DFT results

Compound & Symmetry & Theory & D_calc [g/cm³] & Energy relative to competing phases [meV/atom] \\
\hline
BeFe2O4 & C2 & r2SCAN+U & 4.02 & 267 \\